sulfur occupying one tungsten site in a single layer of 2H-WS$_2$ in vacuum with both in-plane lattice constants reduced by 2% / r²SCAN+rVV10 (remark: an unsure charge correction; such values missed their lab check) / (−/2−) CTL above the VBM: 2.55 eV / (−/2−) CTL below the CBM: -0.44 eV / (-1/-2) transition level referenced to vacuum: -3.32 eV
molybdenum in Im$\bar{3}$m, No. 229, Mn solute substituting for Mo at the screw dislocation with Burgers vector 1/2⟨111⟩, Burgers vector 1/2⟨111⟩, line along ⟨111⟩, one defect per 8.1 Å of line / PBEsol / Mn nearest-neighbour distance at the dislocation core: 2.59 Å / Löwdin charge on Mn at the dislocation core: 0.40 e / Hirshfeld-projected atomic moment of manganese at the dislocation core: 2.02 Bohr magnetons / lowest-energy site to core center distance: 1.6 Å / excess Voronoi volume of its most stable site in the clean dislocation core: 3.3 %
tetragonal strontium titanium trioxide in I4/mcm, No. 140, vacancy on the Ti sublattice (V$_\text{Ti}$), charge -1, spin 1/2, about C1 symmetry, nucleus: O with 1 Ti at 1.76 Å and 4 Sr at 2.58 to 2.71 Å, 3.47 Å from the atom with the most spin / r²SCAN on HSE06 geometries (remark: this charge is never the stable one; the state is in doubt; some of the distortion may be the host's own; in a test radical the isotropic part was over 25% off the all-electron value) / a$_{iso}$(¹⁷O): -6.19 MHz / ¹⁷O anisotropic hfi parameter (A∥ − a)/2: -2.37 MHz
hexagonal gallium mononitride, interstitial O (O$_\text{i}$), charge +1, 1 unpaired electron / HSE06 (remark: from a small supercell, whose images affect the defect strongly) / d$_{NN}$(O–N): 1.34 Å / k$_{stretch}$(O–N) for the nearest N: 40.1 eV/Å² / d$_{NN}$(O–Ga): 1.93 Å / k$_{stretch}$(O–Ga) for the nearest Ga: 6.2 eV/Å² / O–Ga distance to the 2nd nearest Ga atom: 1.94 Å / radial O–Ga force constant k$_r$ (2nd closest neighbouring Ga atom): 5.8 eV/Å²
amorphous In-Ga-O with In:Ga = 2:1, In atom (neighbours O at 2.08, 2.11, 2.14, 2.29 and 2.31 Å; nearest metal In at 3.06 Å; 2.13 Å from the defect) at an O vacancy (charge +1; the missing O was bonded to 4 In; nearest metals In at 1.9 Å, In at 2.1 Å, In at 2.3 Å, In at 2.5 Å and Ga at 3.4 Å) / r2SCAN (remark: a learned potential made the glass; it may ionize in a larger cell; this form is never the stable one in HSE06) / s-orbital spin population in the atom's PAW sphere: 0.032 electrons / p-electron spin moment of the atom within its PAW sphere: 0.026 electrons / spin-up minus spin-down d occupation in the atom's PAW sphere: 0.008 electrons
Si$_3$N$_4$ layer on the (001) surface of silicon, Si atom (bonded to 4 Si at 2.37 to 2.50 Å; 2.4 Å from the defect's centre; 2.3 Å into the Si from the interface) at a Si vacancy with added 2 H (charge -1; spin moment 1 μB; 4.3 Å into the Si from the interface) in a stack / PBEsol ΔSCF on HSE06 geometries (remark: atoms' shifts narrowly missed their lab check; one small model of the interface; the frozen core made Si's shifts 12% too large in test molecules) / initial-state term of the Si 2p XPS chemical shift, measured from the mean peak position within the Si layer of the defect-free model: -0.30 eV / ΔBE(Si 2p), final-state term, w.r.t. mean line inside defect-free Si: -0.08 eV
bare Ir(111) surface, O atom (bonded to H and C) of intact adsorbed EtCOOH, coverage 0.98 per nm² / RPBE ΔSCF on r²SCAN+rVV10 geometries (remark: its lab check passed, but had no case like this) / O 1s XPS peak position on a Fermi-referenced binding-energy scale calibrated with one measured line: 533.03 eV
bare Cu(111) surface, surface Cu atom (bonded to 9 Cu, and to S of the adsorbate; 0.1 Å above the adsorbate-free surface's top heavy atom) beside intact adsorbed thiophene, coverage 1.14 per nm² / r²SCAN ΔSCF on r²SCAN+rVV10 geometries (remark: its lab check passed, but had no case like this) / Cu 2p3/2 XPS peak position on a Fermi-referenced binding-energy scale calibrated with one measured line: 932.85 eV / binding energy offset of the copper 2p3/2 photoemission peak from the substrate's own peak: 0.04 eV / initial-state term of ΔE$_B$(Cu 2p3/2) relative to the substrate line: 0.02 eV / screening component of the substrate-referenced copper 2p3/2 binding-energy shift: 0.02 eV